| crystal | case | theory | remark | result |
|---|---|---|---|---|
| CH3O on CO-precovered Rh(111) (9.9 CO/nm²) | 1.01 nm² cell | RPBE//rev-vdW-DF2 | the same calculation in rev-vdW-DF2 missed its lab check on clean surfaces | E_form (ref. CH4(g), H2O(g), H2(g)) 2.49 eV; ΔΔE_ads vs. clean surface (positive = weaker binding) 0.81 eV |
| amorphous InGaZnO4 (cooled at 3 K/ps) | O atom (neighbours Zn at 1.99 Å (which has 4 O), In at 2.04 Å (4 O), In at 2.10 Å (5 O); 2.31 Å from the defect) at an O vacancy (charge +2; the missing O was bonded to 2 In, 1 Ga and 1 Zn; nearest metals In at 2.3 Å, Zn at 2.4 Å, In at 2.4 Å, Ga at 2.7 Å and Zn at 3.2 Å) | DFT-r2SCAN | not checked against measurements; a learned potential made the glass; without the cell's charged background, about 0.2 eV higher per unit of positive charge; with the core hole its sign may differ | initial-state chemical shift of the O 1s binding energy from its mean in the defect-free film 0.55 eV; initial-state chemical shift of the O 1s XPS binding energy from the same atom's defect-free value 0.79 eV |
| the reaction HCOOH* → CHOH* + O* on Cu(111) | - | rev-vdW-DF2 | - | d(O–C) at the transition state for the bond being cleaved 2.03 angstrom; transition-state imaginary-mode wavenumber with immobile slab atoms, sign dropped 244 cm-1; net QTAIM charge on the adsorbate in the transition state -0.85 e; ZPE(TS) − ZPE(reactant state) -0.05 eV |
| Hf0.5Zr0.5O2 (polar orthorhombic, Pca2_1) co-doped with Y on 12.5% and Ti on 6.25% of cation sites, with charge-compensating vacancies on 3.12% of the O sublattice | stress-free, one quasi-random Hf13Zr13Y4Ti2O62 cell, uniform polarization reversal with oxygen crossing the cation planes, through Pbcm | DFT-r2SCAN | the same calculation in r2SCAN+rVV10 missed its lab check; real films switch at far lower fields | theoretical intrinsic coercivity from the steepest slope of the polarization-reversal path, forward 15.7 MV/cm; E_c (intrinsic, max. path slope, backward) 22.1 MV/cm |
| 3-atom molybdenum cluster supported on monolayer HfS2 in the 1T phase | lowest form found, unreacted with the surface | r2SCAN+rVV10 | this method missed its lab check; rests on an intact structure that is metastable against reacting with the surface | average adatom–adatom binding energy per atom of the cluster, isolated-adatom reference (positive = attractive) 0.08 eV; adatom detachment energy (one atom, final state an isolated adatom) 0.84 eV; E_form per atom (vs. bulk metal) 2.83 eV; binding energy per atom relative to free atoms (positive = bound) 3.16 eV |
| In-Ga-Zn oxide (amorphous, 1:3:2 metal atomic ratio) | O atom (bonded to 1 In and 2 Zn; 1.62 Å from the defect) at interstitial H (charge +1; as a hydroxyl; nearest metals Zn at 2.4 Å, Ga at 2.4 Å, In at 2.7 Å, Zn at 3.1 Å and In at 3.1 Å) | DFT-r2SCAN | such values missed their lab check; a learned potential made the glass | nuclear quadrupole coupling constant C_Q of ¹⁷O 3.90 MHz; quadrupole asymmetry parameter η 0.72 |
| the gas-phase dissociation SiF3Br → SiF3 + Br | - | PBE0-D3(BJ)//ωB97X-D3(BJ) | not checked against measurements | bond cleavage energy at 0 K 4.16 eV |
| gas-phase dissociative ionization e⁻ + SiH3(StBu) → SiH2(StBu)⁺ + H + 2 e⁻ | - | r2SCAN-D4//ωB97X-D3(BJ) | not checked against measurements | thermochemical threshold at 0 K 10.35 eV |
| pristine (100) surface of TiN | tetrakis(dimethylamido)hafnium adsorbed on a full inhibitor layer of acetic acid (bound by AcOH → C2H3O2* + ½ H2; 5.6 per nm²), less one molecule per cell,, 1.78 nm² cell | transition-state theory on rev-vdW-DF2//r2SCAN+rVV10 | not checked against measurements; its electronic state is in doubt; with estimated vibrations | molecular desorption activation energy from the local Arrhenius slope at 250 °C 0.86 eV; log10 of the molecular desorption rate constant in s⁻¹ at 150 °C 8.9; log10 of the molecular desorption rate constant in s⁻¹ at 250 °C 10.9; log10 of the molecular desorption rate constant in s⁻¹ at 350 °C 12.2 |
| gas-phase dissociation Rh(C4H6) → Rh + 1,3-C4H6 | ligand: butadiene | B2GP-PLYP-D3(BJ)//ωB97X-D3(BJ) | not checked against measurements; a ground state's spin is unsure; an atom's spin-orbit lowering may be too small | bond cleavage energy at 0 K 2.17 eV |
| beta-Si3N4 | interstitial Si (Si_i), charge -3, spin 1/2, about C3h symmetry, nucleus: N with 3 Si at 1.70 to 1.81 Å, 3.01 Å from the atom with the most spin, mean of 6 alike | r2SCAN on HSE06 geometries | in a test radical the isotropic part was over 25% off the all-electron value | isotropic ¹⁴N hfcc 4.59 MHz; dipolar hyperfine coupling T of ¹⁴N (A∥ = A_iso + 2T) 1.78 MHz |
| the gas-phase reaction Ru(EtCp)Et(CO)2 + NH3 → RuEt(NH2)(CO)2 + EtCpH | - | r2SCAN-D4//PBE0-D3(BJ) | not checked against measurements; the saddle lies below the separated products; the barrier from the reactants' complex may be much higher | H_TS − ΣH(separated reactants) at 298 K, one step 119.5 kJ/mol |
| single Cl atom adsorbed on Pt(111) | - | r2SCAN+rVV10 | the program warned about an electronic state | shortest distance to an Pt atom at the most stable adsorption site 2.46 angstrom; vertical adatom height in the most favourable adsorption site, referenced to the clean surface's outermost atom 1.75 angstrom; Bader charge at the lowest-energy site -0.31 e; magnitude of the adatom's Hirshfeld magnetic moment (spin only) at the lowest-energy site 0.00 μB |
| tetragonal ZrO2 (P42/nmc) whose cation sites are 12.5% La and 6.25% Ge and whose O sites are 3.12% vacant for charge compensation | stress-free, one quasi-random Zr26La4Ge2O62 cell | r2SCAN+rVV10 | the tetragonal cell is distorted, and is tetragonal only on average | volume per cation site 34.68 Å3 |
| solid Sc(acac)3 | molecular crystal, space group Pbca, 8 formula units per primitive cell, hypothetical packing copied from the V analogue | r2SCAN-D4//rev-vdW-DF2 | the same calculation in rev-vdW-DF2 missed its lab check on differences between like compounds | static energy of sublimation ΔE_sub, phonons and molecular vibrations excluded 134.0 kJ/mol; sublimation enthalpy ΔH_sub at 298 K 128.6 kJ/mol; D4 dispersion contribution to the static sublimation energy 80.4 kJ/mol |
| gaseous Zn(NMe2) | name: (dimethylamido)zinc | ωB97X-D3(BJ) | - | Hirshfeld charge on Zn 0.29 e; Hirshfeld charge of the dimethylamido group -0.29 e; Hirshfeld spin density on Zn 0.85; sum of Hirshfeld atomic spin populations over the dimethylamido ligand 0.15 |